Simulation summary

Q: What does r²SCAN+rVV10 give for an isolated Co adatom on clean wurtzite ZnO(10-10) (remark: functionals disagree on its spin)?
A: The distance to the nearest O atom (at the easiest hop's saddle) is 2.05 Å, the height above the clean surface's outermost atom (at the easiest hop's saddle) is 1.05 Å, the Bader charge (at the easiest hop's saddle) is 0.51 e and the magnitude of its Hirshfeld spin moment (at the easiest hop's saddle) is 2.57 μB.